First-principles data

compound; symmetry; case; method; remark; mean density of states in a window of roughly ±0.4 eV centred on E_F [states/eV per atom]
ordered Ta₀.₂₅Nb₀.₇₅P; Cm; point defect Zr_Ta (site 2 of 2), substitution level 1/4; r2SCAN; doubtful: the average over energy may be far from the value at the Fermi level itself, and can even change the other way; 0.346
ZnLaSi; P6₃/mmc; -; HSE12s; -; 0.512